With HSE06, we obtain for La on Al's site next to interstitial Cu in α-Al2O3 (R-3c) (charge 0, spin 1/2, about C1 symmetry, nucleus: Al with 5 O at 1.81 to 1.99 Å and 1 Cu at 2.17 Å, 2.17 Å from the atom with the most spin) (remark: this charge is never the stable one) a ²⁷Al CQ of -12.1 MHz, an asymmetry parameter η of 0.48, a spin density integrated over the atom's Voronoi cell of 0.196 electrons, a Ns↑ − Ns↓ in the atom's PAW sphere of 0.058 electrons, a p-orbital spin population in the atom's PAW sphere of 0.061 electrons and a d-projected spin magnetization within the atom's PAW sphere of 0.017 electrons. Calculations on a missing nitrogen atom adjacent to substitutional sulfur on the nitrogen site (v_N–S_N) in 2H-AlN (charge +1, spin 1/2, about C1 symmetry, nucleus: Al with 3 N at 1.87 to 1.91 Å, 3.11 Å from the atom with the most spin) with PBEsol on HSE06 geometries yield a ²⁷Al CQ of 8.35 MHz and a spin density integrated over the atom's Voronoi cell of 0.134 electrons.